Crystal & Case & Functional & Remark & Result \\
\hline
amorphous In-Ga-Zn oxide (In:Ga:Zn = 2:3:1) & O atom (bonded to 1 In, 2 Ga and 1 Zn at 1.92 to 2.43 Å), defect-free, quenched sample 1 & LAK on r²SCAN geometries & such values missed their lab check; a learned potential made the glass & ¹⁷O quadrupole coupling constant (C_Q) 3.37 MHz \\
gas-phase dissociative electron attachment e⁻ + GeH2(NHMe2) → GeH2⁻ + HNMe2 & - & PBE0-D3(BJ)//ωB97X-D3(BJ) & not checked against measurements & 0 K thermochemical limit for the reaction 0.09 eV \\
clean (100) surface of TiN & surface Ti atom (bonded to 5 N, and to Br of the adsorbate; 0.1 Å below the adsorbate-free surface's top heavy atom; one of 4 alike) beside intact adsorbed HfBr4, coverage 0.86 × 10¹⁴ cm⁻² & r²SCAN+rVV10 & - & Ti-N bond length (min) 2.05 angstrom; Ti-N bond length (max) 2.23 angstrom; substrate–adsorbate bond distance d(Ti–Br) 2.76 angstrom \\
Ru (0001), bare & reaction HfCp(NMe2)3 → Hf(C5H5)(NMe2)2* + NMe2* (HfCp(NMe2)3 = (cyclopentadienyl)tris(dimethylamido)hafnium) at a full inhibitor layer of butanal (bound by butanal → C4H7O* + ½ H2; 3.8 per nm²), less one molecule per cell,, 10 Pa gas pressure, 1.57 nm² cell & transition-state theory on rev-vdW-DF2//r²SCAN+rVV10 & not checked against measurements; from a constrained structure, not a true saddle; the inhibitors move aside, over an unknown barrier; the top may be a constrained point on the way into the layer; with estimated vibrations & log10 of the first-order rate constant for reaction of the adsorbed species, in s⁻¹, at 250 °C -2.2 \\
amorphous SiO$_2$ with 4.1 OH/nm² & reaction O-H* + RuO4 → O-RuO3(OH)* at a full inhibitor layer of 1,2,4-triazole (bound by triazole + OH* → C2H2N3* + H2O; 3.4 per nm²), less one molecule per cell,, 10 Pa gas pressure, 1.45 nm² cell & transition-state theory on HSE06-D3(BJ)//r²SCAN+rVV10 & not checked against measurements; one patch of a glass that a learned potential made; the slab has a lower form; with estimated vibrations & log10 of the first-order rate constant for reaction of the adsorbed species, in s⁻¹, at 250 °C -2.2 \\
process NbOF(g) + e⁻ → NbO(g) + F⁺(g) + 2e⁻ & - & B2GP-PLYP-D3(BJ)//ωB97X-D3(BJ) & not checked against measurements & 0 K thermochemical limit for the reaction 23.16 eV \\
α-aluminum(III) oxide & interstitial H atom next to Al-site Ge, charge 0, C3 symmetry, local vibrational mode: the highest of 2, mainly a stretch of Ge-H & HSE06 at r²SCAN's lattice & - & ω$_{harm}$ 2371 cm^-1 \\
tungsten interstitial in amorphous TiN & relaxed from the largest voids, site-averaged & r2SCAN & this method missed its lab check; a learned potential made the glass; the glass settled further at some sites; single hops understate the barrier to diffusion & migration barrier of the lowest-energy single hop, relative to its starting site 2.21 eV; formation energy of the saddle-point configuration of the lowest-barrier hop, with μ_W = E(bulk W) 3.77 eV \\
non-crystalline In–Ga–Zn oxide with [In]:[Ga]:[Zn] = 1:1:2 & O atom (neighbours Ga at 1.91 Å (which has 5 O), Zn at 2.08 Å (4 O), Zn at 2.09 Å (4 O), In at 2.21 Å (6 O); 2.25 Å from the defect) at an O vacancy (charge +2; the missing O was bonded to 1 In, 1 Ga and 2 Zn; nearest metals Zn at 1.7 Å, In at 2.3 Å, Ga at 2.5 Å, Zn at 3.1 Å and Zn at 3.3 Å), broadened by 1 eV, energy scale aligned to the experimental peak of ZnO & r²SCAN with a full core hole & not checked against measurements; a learned potential made the glass; includes a lasting rearrangement of the glass & X-ray absorption cross-section σ at O K-edge peak 1 of 3 0.98 Mb; O K-edge XAS intensity at the top of peak 2 of 3 (as a cross section) 1.19 Mb; O K-edge XAS peak height (absolute cross section, 3rd of 3 peaks) 0.38 Mb \\
initially bare InP(110) surface at HBr coverage of 6.1 nm⁻² & in-plane supercell area: 1.47 nm2 & r²SCAN+rVV10 & a rebuilt layer, which a real surface needn't reach; this method missed its lab check on level shifts & shift of the vacuum level from the unmodified surface, relative to the potential deep in the slab 1.53 eV \\
adsorbed CH$_2$CH$_2$I on Ni(111) & - & optB88-vdW//rev-vdW-DF2 & the same calculation in rev-vdW-DF2 missed its lab check; some starts fell apart, so it may be short-lived & formation energy relative to CH$_4$(g), HI(g) and H$_2$(g) 1.41 eV \\
interstitial H near the interface of amorphous Al2O3 on β-Ga2O3(-201) & site in a-Al$_2$O$_3$ at 1.1 Å from interface no. 2, bound to 1 O in the +1 state and to 1 Ga in the -1 state & HSE06 & one site in one model; this method missed its lab check & (+1/-1) charge transition level above the VBM of β-Ga$_2$O$_3$ 3.95 eV; transition level below conduction band of β-Ga2O3 (+1/-1) 0.24 eV; +1/-1 trap level above the valence band edge of amorphous Al$_2$O$_3$ 3.24 eV; trap depth below the conduction band of amorphous Al$_2$O$_3$, +1/-1 transition 2.20 eV \\